First-principles data

The (010) face of Cs2AuCdO (P2_1/m) (4.9-Å-thick slab) was studied in DFT-r2SCAN, where its ionization potential equals 2.81 eV.
The (0001) surface of RhPt2Ga2 (P-3m1) (10.4 Å film) was studied in DFT-r2SCAN, where its surface energy equals 1.42 J/m².
Within vdW-DF-C09, the (100) face of HfPt2Si2 (I4/mmm) (5.9-Å-thick slab) (remark: doubtful: it includes the strain energy of another functional's geometry) is found to have a surface energy of 1.87 J/m².
The (010) face of IrB (Pnma) (3.8-Å-thick slab) was studied in HSEsol, where its density of states within about 0.4 eV of the Fermi level equals 0.197 states/eV per atom.
The (110) face of Zr2Ni2In (Cmmm) (7.5-Å-thick slab) was studied in DFT-PBEsol, where its density of states within about 0.2 eV of the Fermi level equals 1.028 states/eV per atom.
A neutral gallium vacancy (VGa) (site 2 of 2) in ZnGa3Al12 (P4/mmm) (32-atom cell, μ_i = μ_i(pure element)) was studied in DFT-HSE06 (remark: doubtful: it includes the strain energy of another functional's geometry), where its defect formation energy equals 0.28 eV.
Within PBEsol+DMFT, the (010) surface of MnFe2Ga (Immm) (6.0 Å film) is found to have a calculated band gap of 0.00 eV.
Within MACE-MPA-0 (machine-learned potential), Ca4Mg2Co3Rh (C2) is found to have a shear modulus (Hill average) of 19.23 GPa, a Young's modulus (Hill average) of 49.70 GPa, a highest zone-centre vibration of the computed cell of 251.7 cm⁻¹, an energy of mixing from Ca2MgRh2 and Ca2MgCo2 in the Immm structure of 5.645 meV/atom, a Poisson's ratio (Hill average) of 0.292 and a longitudinal speed of sound in a polycrystal of 4.199 km/s.